beta-GaN, Cu at the Ga position, 1 of 16 replaced by GGA-PBEsol => net spin moment of the cell 2 μB, largest spin moment on one atom 0.647 μB
Sr2PbO4-type Cd₂SnO₄, Mo at the Sn position, 1 of 4 replaced by r²SCAN+D3(BJ) (remark: doubtful: the moment doesn't fit the electron count, so bands are partly filled on this k-mesh) => net spin moment of the cell 1.812 μB, largest spin moment on one atom 1.120 μB
FeIr₃Rh₁₂ [P4/mmm] by BEEF-vdW => net spin moment of the cell 3.65 μB, largest spin moment on one atom 2.977 μB
PdSnSe₃ [C2/m], neutral vacancy on the Pd sublattice, 30-site supercell by rVV10 (remark: doubtful: the moment doesn't fit the electron count, so bands are partly filled on this k-mesh) => net spin moment of the cell 1.725 μB, largest spin moment on one atom 0.235 μB
InAl₂NP₂ [I-4m2], C at the N position, 1 of 5 replaced by PBEsol+SOC => net spin moment of the cell 0.966 μB, largest spin moment on one atom 0.269 μB, largest orbital moment on one atom, in size 0.000 μB
α-MoO₃ [Pnma], Au at the Mo position, dopant: Au, 25% by r²SCAN (remark: doubtful: the moment doesn't fit the electron count, so bands are partly filled on this k-mesh) => net spin moment of the cell 1.366 μB, largest spin moment on one atom 0.753 μB
tetragonal LaVO₄, K at the La position, 1 of 6 replaced by r²SCAN (remark: doubtful) => net spin moment of the cell 1.999 μB, largest spin moment on one atom 0.247 μB
RbInW2O8 [P-3m1], Ta substituting for W, 1 in 6 by DFT-LDA => net spin moment of the cell 1 μB, largest spin moment on one atom 0.295 μB
ZnMoO₄ [C2/m], F at the O position (site 3 of 5), 1 of 16 replaced by BEEF-vdW => net spin moment of the cell 1 μB, largest spin moment on one atom 0.668 μB
Mg₃Zn₄O₇ [Imm2], neutral vacancy on the Zn sublattice (site 1 of 2), 28-site supercell by r²SCAN+D3(BJ)-ATM => net spin moment of the cell 2 μB, largest spin moment on one atom 0.413 μB
AgCr₄AlS₈ [F-43m], neutral vacancy on the Cr sublattice, 28-site supercell by GGA-PBEsol (remark: not the ground state) => net spin moment of the cell 18 μB, largest spin moment on one atom 2.706 μB
CuH₃NCl [I2₁3], neutral vacancy on the Cl sublattice, 48-site supercell by PBEsol+D3(BJ) => net spin moment of the cell 0.999 μB, largest spin moment on one atom 0.204 μB